Q: What does r2SCAN give for an O atom (bonded to 2 In and 1 Ga; 3.96 Å from the defect) at an O vacancy (charge +2; the missing O was bonded to 1 In, 1 Ga and 1 Zn; nearest metals Zn at 2.2 Å, Ga at 3.0 Å, Zn at 3.4 Å, In at 3.4 Å and Zn at 3.4 Å) in InGaZnO4 (amorphous, low density, 5.24 g/cm³) (remark: not checked against measurements; a learned potential made the glass; the structure isn't a minimum in HSE06; includes a lasting rearrangement of the glass; without the cell's charged background, about 0.2 eV higher per unit of positive charge; with the core hole its sign may differ)?
A: The initial-state O 1s binding-energy shift (relative to its element's mean in the defect-free film) is -0.18 eV and the initial-state O 1s binding-energy shift (relative to the same atom without the defect) is -0.14 eV.